Calculated properties

hexagonal AuCaSb in No. 186, -2.4% [1-100] uniaxial strain by HSE06 → near-Fermi-level density of states (DOS, window half-width ≈ 0.2 eV) 0.029 states/eV per atom, energy difference ΔE with respect to the unstrained lattice 4.776 meV/atom, uniaxial stress (tension positive) -2.501 GPa
orthorhombic NiIr in No. 59 by r²SCAN → near-Fermi-level density of states (DOS, window half-width ≈ 0.2 eV) 1.133 states/eV per atom, mean carrier speed at the Fermi energy 3.008 10⁵ m/s, polarization-averaged intraband plasma energy 5.527 eV, mean ρ_0 × λ over crystal directions 6.877 10⁻¹⁶ Ω m²
trigonal Al2Ni2Ge in No. 164 by LDA → near-Fermi-level density of states (DOS, window half-width ≈ 0.2 eV) 0.260 states/eV per atom
trigonal Sn2Cu2LaBa in No. 164 by r²SCAN → near-Fermi-level density of states (DOS, window half-width ≈ 0.2 eV) 0.656 states/eV per atom, polarization-averaged intraband plasma energy 2.730 eV, ab-plane unscreened plasma frequency 2.968 eV, intraband plasma frequency ω_p (E ∥ c) 2.177 eV, mean ρ_0 × λ over crystal directions 27.42 10⁻¹⁶ Ω m², resistivity–mean free path product in the basal plane 24.40 10⁻¹⁶ Ω m²
tetragonal AlCo2Ge in No. 123 by GAM → near-Fermi-level density of states (DOS, window half-width ≈ 0.2 eV) 0.310 states/eV per atom, mean carrier speed at the Fermi energy 5.757 10⁵ m/s, near-E_F spin polarization 41.27 %, maximum spin magnetic moment on a single atom 0.709 μB
LiO8 in Cm, at 6 GPa by rev-vdW-DF2 → near-Fermi-level density of states (DOS, window half-width ≈ 0.2 eV) 0.265 states/eV per atom
BaCaPtGa in R3m by r²SCAN+SOC → near-Fermi-level density of states (DOS, window half-width ≈ 0.2 eV) 0.893 states/eV per atom
orthorhombic Ga2Co3B2 in No. 65 by LDA → near-Fermi-level density of states (DOS, window half-width ≈ 0.2 eV) 0.659 states/eV per atom
monoclinic In2NiAgAu2 in No. 5, +3% (010) biaxial strain by r²SCAN → near-Fermi-level density of states (DOS, window half-width ≈ 0.2 eV) 0.401 states/eV per atom, energy difference ΔE with respect to the unstrained lattice 8.760 meV/atom, average in-plane stress (σ_xx + σ_yy)/2 (tensile > 0) 1.847 GPa
TaTiC in Cm by LDA → near-Fermi-level density of states (DOS, window half-width ≈ 0.2 eV) 0.791 states/eV per atom
tetragonal Ga6RhSr in No. 123 by vdW-DF-cx → near-Fermi-level density of states (DOS, window half-width ≈ 0.2 eV) 0.325 states/eV per atom
rhombohedral NiMo3Ta2 in No. 166, cell parameters taken from Ta2V3Ni by HSE06 → near-Fermi-level density of states (DOS, window half-width ≈ 0.2 eV) 0.861 states/eV per atom
orthorhombic TiHfC2 in No. 59, cell parameters taken from HfZrC2 by WC → near-Fermi-level density of states (DOS, window half-width ≈ 0.2 eV) 0.162 states/eV per atom
hexagonal InPt5 in No. 189 by optB86b-vdW → near-Fermi-level density of states (DOS, window half-width ≈ 0.2 eV) 1.112 states/eV per atom
tetragonal LaGeAl3 in No. 107 by OFR2 → near-Fermi-level density of states (DOS, window half-width ≈ 0.2 eV) 0.347 states/eV per atom
Hf2NbAl in P4/mmm, on the lattice of Hf2ZrAl by SCAN+rVV10 → near-Fermi-level density of states (DOS, window half-width ≈ 0.2 eV) 0.856 states/eV per atom, mean carrier speed at the Fermi energy 3.602 10⁵ m/s
L12 CrNi3 in Pm-3m, -2% uniaxial strain along [001] by AM05+SOC → near-Fermi-level density of states (DOS, window half-width ≈ 0.2 eV) 1.189 states/eV per atom, maximum spin magnetic moment on a single atom 2.119 μB, magnitude of the largest atomic orbital magnetic moment 0.013 μB
tetragonal PdNiZr4 in No. 97 by mBEEF → near-Fermi-level density of states (DOS, window half-width ≈ 0.2 eV) 1.050 states/eV per atom
α-Ta, -1% [001] uniaxial strain by HSE06 → near-Fermi-level density of states (DOS, window half-width ≈ 0.2 eV) 1.060 states/eV per atom, mean carrier speed at the Fermi energy 7.133 10⁵ m/s
tetragonal Al4Ni3Ru in No. 123 by PBEsol → near-Fermi-level density of states (DOS, window half-width ≈ 0.2 eV) 0.503 states/eV per atom, Hill shear modulus 78.80 GPa, Hill-averaged Young's modulus 206.5 GPa, C11 243.2 GPa, C12 138.4 GPa, C13 161.0 GPa
trigonal VNb3Ta2C3 in No. 156 by BEEF-vdW → near-Fermi-level density of states (DOS, window half-width ≈ 0.2 eV) 0.357 states/eV per atom
rhombohedral V2CGe in No. 160 by r²SCAN → near-Fermi-level density of states (DOS, window half-width ≈ 0.2 eV) 0.646 states/eV per atom, mean carrier speed at the Fermi energy 2.945 10⁵ m/s, polarization-averaged intraband plasma energy 3.951 eV, ab-plane unscreened plasma frequency 4.276 eV, intraband plasma frequency ω_p (E ∥ c) 3.204 eV, mean ρ_0 × λ over crystal directions 12.69 10⁻¹⁶ Ω m²
tetragonal CuCo2Hf in No. 123 by PBEsol → near-Fermi-level density of states (DOS, window half-width ≈ 0.2 eV) 0.913 states/eV per atom, mean carrier speed at the Fermi energy 2.005 10⁵ m/s, near-E_F spin polarization -72.74 %, maximum spin magnetic moment on a single atom 0.401 μB
MgYCuGa in F-43m by PBEsol → near-Fermi-level density of states (DOS, window half-width ≈ 0.2 eV) 0.344 states/eV per atom, mean carrier speed at the Fermi energy 7.384 10⁵ m/s, Hill shear modulus 37.26 GPa, Hill-averaged Young's modulus 95.66 GPa, C11 106.7 GPa, C12 57.10 GPa